DFT results

Hg4Zn2Se3Te3 in Pm, Au_Hg defect (site 4 of 4), 1 in 8 | r2SCAN+rVV10 (remark: doubtful: the moment doesn't fit the electron count, so bands are partly filled on this k-mesh) | total magnetization of the cell 0.630 μB | highest spin magnetic moment among all atomic sites 0.099 μB
CsVN2 in Fd-3m, v_V^{0} defect, 32-atom cell | mBEEF | total magnetization of the cell 5 μB | highest spin magnetic moment among all atomic sites 0.457 μB
PbBiVO5 in P-1, neutral Bi vacancy, 32-atom cell | LDA+U | total magnetization of the cell 1.001 μB | highest spin magnetic moment among all atomic sites 0.223 μB
ordered Sn1.5Si1.5N4 in C2, V_Sn^{0} defect (site 2 of 2), 28-atom cell | PBEsol+SOC | total magnetization of the cell 4 μB | highest spin magnetic moment among all atomic sites 0.513 μB | maximum absolute m_orb over all atomic sites 0.003 μB
CrIr2Rh in P4/mmm, neutral Rh vacancy, 32-atom cell | AM05 (remark: doubtful) | total magnetization of the cell 9.905 μB
CsSrF3 in P4/mbm, Cs_i^{0} defect, 30-atom cell | vdW-DF2 (remark: doubtful) | total magnetization of the cell 0.334 μB | highest spin magnetic moment among all atomic sites 0.023 μB
Rb2NaCuF6 in Fm-3m, Au_Cu defect, 1 in 4 | HLE17 | total magnetization of the cell 4 μB | highest spin magnetic moment among all atomic sites 0.990 μB
ordered In0.875Al0.125P0.5As0.5 in Pm, V_In^{0} defect (site 7 of 7), 32-atom cell | DFT (LDA) (remark: doubtful: the moment doesn't fit the electron count, so bands are partly filled on this k-mesh) | total magnetization of the cell 0.862 μB | highest spin magnetic moment among all atomic sites 0.279 μB